Computed values

| Formula | Case | Method | Remark | lg(k$_{fwd}$/s⁻¹) at 200 °C | lg(k$_{fwd}$/s⁻¹) at 300 °C | lg(k$_{fwd}$/s⁻¹) at 400 °C |
|---|---|---|---|---|---|---|
| reaction Ru(EtCp)(dmpd)* → Ru(cyclo[C(CHCH3)CHCHCHCH])(dmpd)* + H* on Ru(0001) precovered with 1.3 (EtCp) per nm² | 1.59 nm² cell, dmpd: 2,4-dimethylpentadienyl | harmonic transition-state theory on optB88-vdW//rev-vdW-DF2 | the same calculation in rev-vdW-DF2 missed its lab check on clean surfaces' barriers; may be too fast, as any rise to the separated fragments isn't counted | 8.4 | 9.2 | 9.8 |